| crystal | case | functional | remark | result |
|---|---|---|---|---|
| AbA BcB AbA BaB stacked MoSe2 homostructure of 4 layers | site order: bottom to top, uppercase = anion | r²SCAN+rVV10 | - | lattice constant a (taken from the isolated layer and kept fixed) 3.302 Å |
| the gas-phase reaction BCl → B + Cl | - | a collision-limit estimate on ωB97M-V//PBE0-D3(BJ) | not checked against measurements | log10 of the upper limit to the high-pressure-limit rate constant (s⁻¹) at 200 °C -41.7; log10 of the upper limit to the high-pressure-limit rate constant (s⁻¹) at 300 °C -31.7; log10 of the upper limit to the high-pressure-limit rate constant (s⁻¹) at 400 °C -24.7 |